Task: estimate the r2SCAN+U ΔSCF result for cubic K2SiF6 (space group No. 225).
Answer: energy distance of the 5d state of divalent europium below the bottom of the conduction band 1.27 eV

Q: What does r2SCAN+U, at the excited state's structure give for Sr3PO4N (space group No. 9)?
A: The energy distance of the 5d state of divalent europium below the bottom of the conduction band is 0.81 eV.